Simulation summary

We ran r2SCAN on YMgCu4 [F-43m] and found that its net spin moment is 0.00 μB per atom.

When ZrNi2Si2 [I4/mmm] is calculated with r2SCAN, the net spin moment is 0.00 μB per atom.

We ran r²SCAN+U on ScCr2SbO8 [Cm, monoclinic] and found that its net spin moment is 0.00 μB per atom.

We ran r2SCAN on Rb2MnF5 [P4/mmm] and found that its net spin moment is 0.00 μB per atom.